Computed values

Th3P4-type La3Se4, Zr substituting for La, sublattice concentration 1/12
functional: r²SCAN+SOC
electronic density of states near the Fermi level (within about 0.4 eV): 0.541 states/eV per atom

TlCrOsO6 in P312, (11-20) surface, 7.6 Å film
functional: HSE06
valence band maximum below the vacuum level: 6.88 eV